- NbO in #129, in the VO lattice: r2SCAN density of states N(E) averaged over approximately EF ± 0.2 eV 0.335 states/eV per atom, ⟨vF⟩ 7.327 10⁵ m/s
- WCo5 in #189: mBEEF density of states N(E) averaged over approximately EF ± 0.2 eV 1.032 states/eV per atom, DOS spin polarization near EF -35.74 %, largest single-site spin moment (m_max) 1.457 μ_B
- LaWF6 in Fm-3m: r2SCAN density of states N(E) averaged over approximately EF ± 0.2 eV 1.778 states/eV per atom
- Sc2AuCu in Fm-3m: LDA (VWN) density of states N(E) averaged over approximately EF ± 0.2 eV 0.738 states/eV per atom, ⟨vF⟩ 3.887 10⁵ m/s
- Ag2Ga2Se3Te in R3m: rev-vdW-DF2 density of states N(E) averaged over approximately EF ± 0.2 eV 0.463 states/eV per atom
- LaAgAu2 in #139: HSE06 density of states N(E) averaged over approximately EF ± 0.2 eV 0.444 states/eV per atom, ⟨vF⟩ 7.215 10⁵ m/s
- NbPd2Al in P4/mmm: PBEsol density of states N(E) averaged over approximately EF ± 0.2 eV 0.595 states/eV per atom, ⟨vF⟩ 4.713 10⁵ m/s, isotropic shear modulus μ (Hill approximation) 80.75 GPa, E_Hill 212.8 GPa, C11 296.9 GPa, C12 117.6 GPa
- Ni6SnSb in #187: PBEsol density of states N(E) averaged over approximately EF ± 0.2 eV 0.653 states/eV per atom, isotropic shear modulus μ (Hill approximation) 73.78 GPa, E_Hill 196.2 GPa, C11 302.5 GPa, C12 135.3 GPa, C13 133.1 GPa